Computed values

| Crystal | Space group | System | Method | Eg (G0W0/r2SCAN) [eV] | G0W0/r2SCAN lowest spin-allowed direct bandgap [eV] | CBM spin splitting (G0W0, r²SCAN starting point) [eV] | Valence band edge spin splitting (G0W0 on r2SCAN) [eV] |
|---|---|---|---|---|---|---|---|
| ZnVAs2S6 | C2, monoclinic | start: r²SCAN | G₀W₀@r²SCAN | 0.99 | 1.09 | 0.00 | 0.00 |
| CrGeSbO6 | P42nm | start: r²SCAN | G₀W₀@r²SCAN | 3.37 | 3.37 | 0.00 | 0.00 |